With DFT-r2SCAN, we obtain for AcOs2Si2 (I4/mmm) an EFG Vzz (Ac) of -46.4 ×10²¹ V/m², an Ac-site field-gradient asymmetry parameter of 0.00, an EFG Vzz (Si) of 3.26 ×10²¹ V/m² and a Si-site field-gradient asymmetry parameter of 0.00.